HSE gives CoP2O6 (space group P-31m) (remark: not the ground state; doubtful) an electron band mass of 4.71 m₀.
GGA-PBEsol gives Zr2ZnN (space group Cmcm) a bulk modulus K of 153 GPa.
HSE12 predicts that VFeSb (space group P63/mmc) (remark: doubtful) has a softest optical mode frequency at q = 0 (negative if unstable) of -531.5 cm^-1.
r²SCAN+SOC predicts that TaInSeCl4 (space group C2) has a formation energy per atom of -1.3 eV/atom.
HSE gives BeCd3Se4 (space group I-42m) a calculated direct band gap of 2.040 eV and an orientationally averaged effective hole mass (harmonic average) of 0.318 m₀.
r²SCAN predicts that Ta3CrRu4 (space group Im-3m) (on the lattice of V3CrRu4) has a net spin moment of 0.5 μB per atom.
PET-MAD-S 1.6+D3(BJ) (machine-learned potential) gives IF3 (space group Cmc21) (at 2 GPa) (remark: doubtful: it relaxed to a cell whose proportions differ from the given one's by over 8%; without LO-TO splitting) a highest phonon wavenumber at q = 0 (without LO–TO splitting) of 600 cm^-1.
r²SCAN gives AcBr2I (space group Cmcm) (+2% uniaxial strain along [010]) a longest center-to-vertex distance in the Br coordination polyhedron of 4.038 angstrom and a ⟨ε⊥⟩ of -0.438 %.